{"formula": "Ni(tmeda)Cl2 adsorbed on Ni/Si-terminated NiSi(111) precovered with 3.9 I per nm²", "case": "1.54 nm² cell, tmeda: tetramethylethylenediamine", "xc": "rev-vdW-DF2", "shortest bond from adsorbate Cl to surface Si [Å]": 2.16, "longest Ni-N bond length within the adsorbate [Å]": 2.12, "C-N bond length within the adsorbate [Å]": 1.48, "C-C bond length within the adsorbate [Å]": 1.51, "longest Ni-Cl bond length within the adsorbate [Å]": 2.34}
{"formula": "atomic chlorine on the silicon-terminated (112) face of tetragonal WSi2 precovered with bromine at 6.4 atoms/nm²", "case": "supercell area of 1.24 nm²", "xc": "rev-vdW-DF2", "remark": "the surface itself rearranges; the layer rearranges into a higher form than its reference, and a lower one may exist; the layer has a lower arrangement that the search missed", "shortest bond from adsorbate Cl to surface Si [Å]": 2.06}
{"formula": "atomic Cl on Mo3Si(110), Si termination, precovered by 5.9 Si per nm²", "case": "supercell area of 1.35 nm²", "xc": "rev-vdW-DF2", "shortest bond from adsorbate Cl to surface Si [Å]": 2.12}
{"formula": "atomic Cl adsorbed on Si-terminated NiSi2(111) precovered with 7.8 O per nm²", "case": "1.15 nm² cell", "xc": "rev-vdW-DF2", "remark": "the surface itself rearranges; the layer rearranges into a lower form than its reference; an adsorbed state may be short-lived; the layer has a lower arrangement that the search missed; the search may have missed a lower arrangement of the layer; may include a further rebuilding of the surface", "shortest bond from adsorbate Cl to surface Si [Å]": 2.08}